Computed values

Ba2CrF6 (barium chromium fluoride) (#2) by r2SCAN+U => maximum magnetic moment on an individual atom 3.10 μ_B, net magnetization 0.00 T, ferromagnetic stabilization energy relative to the lowest competing magnetic order -1 meV per magnetic atom
LiVCl3 (lithium vanadium chloride) (#12) by r2SCAN+U+rVV10 => maximum magnetic moment on an individual atom 2.48 μ_B, net magnetization 0.00 T, ferromagnetic stabilization energy relative to the lowest competing magnetic order -10 meV per magnetic atom
Ac2MnPdO6 (actinium manganese palladium oxide) (#14) by r2SCAN+U => maximum magnetic moment on an individual atom 3.74 μ_B, net magnetization 0.00 T, ferromagnetic stabilization energy relative to the lowest competing magnetic order -56.2 meV per magnetic atom
CoVO5P (#15) by PBEsol => maximum magnetic moment on an individual atom 2.24 μ_B, net magnetization 0.14 T, absolute value of the spin polarization at E_F 100 %, ferromagnetic stabilization energy relative to the lowest competing magnetic order -80 meV per magnetic atom
RhIrO4 (P-421m) by r2SCAN (remark: the magnetic order is undecided) => maximum magnetic moment on an individual atom 0.19 μ_B, net magnetization 0.00 T, absolute value of the spin polarization at E_F 0.0 %
Na23Tb3Mn10O36 (sodium terbium manganese oxide) (#5) by r2SCAN+U (remark: 4f moments left out; the magnetic order is undecided) => maximum magnetic moment on an individual atom 2.77 μ_B, net magnetization 0.27 T, ferromagnetic stabilization energy relative to the lowest competing magnetic order -2 meV per magnetic atom
YMnPt intermetallic (#189) by r2SCAN => maximum magnetic moment on an individual atom 4.10 μ_B, net magnetization 0.00 T, absolute value of the spin polarization at E_F 0.0 %, ferromagnetic stabilization energy relative to the lowest competing magnetic order -63 meV per magnetic atom
GaNi2OF5 (#29) by r2SCAN+U => maximum magnetic moment on an individual atom 1.75 μ_B, net magnetization 0.00 T, ferromagnetic stabilization energy relative to the lowest competing magnetic order -14 meV per magnetic atom
ThMgCo4 intermetallic (#186) by r2SCAN => maximum magnetic moment on an individual atom 1.67 μ_B, net magnetization 0.69 T, absolute value of the spin polarization at E_F 32 %, ferromagnetic stabilization energy relative to the lowest competing magnetic order 15 meV per magnetic atom
GdRhAl intermetallic (#62) by r2SCAN (remark: the magnetic order is undecided) => maximum magnetic moment on an individual atom 7.08 μ_B, net magnetization 0.00 T, absolute value of the spin polarization at E_F 0.0 %, ferromagnetic stabilization energy relative to the lowest competing magnetic order -3 meV per magnetic atom
CeZn6Al3 intermetallic (#191) by r2SCAN => maximum magnetic moment on an individual atom 0.93 μ_B, net magnetization 0.00 T, absolute value of the spin polarization at E_F 0.0 %, ferromagnetic stabilization energy relative to the lowest competing magnetic order -23 meV per magnetic atom
Mn2TiSn (Fm-3m) by r2SCAN+rVV10 => maximum magnetic moment on an individual atom 3.42 μ_B, net magnetization 0.92 T, absolute value of the spin polarization at E_F 34 %